DFT results

According to r²SCAN, Cd4HgTe3Se2 (Imm2, orthorhombic) has a formation energy of -0.54 eV/atom.

According to GGA-PBE, the (100) face of t-zirconia (9.1 Å thick layer) has a surface energy of 1.33 J/m2. Experiment gives ZrO2 (tetragonal, P42/nmc) a mean surface energy of 0.9 J/m² (nanostructure, surface enthalpy, nanocrystalline samples, area from XRD crystallite size, oxide melt solution calorimetry).

At the MACE-MPA-0+D3(BJ) (machine-learned potential) level, a neutral Se vacancy defect (next to 3 Mo) in WMoSe4 (P-6m2, hexagonal) (24-atom supercell, elemental reference states) shows a formation energy of 2.92 eV.

At the EAM (force field) level, the (100) face of CoAl6 (I4/mmm, tetragonal) (4.2 Å thick layer) shows a surface energy of 1.25 J/m2.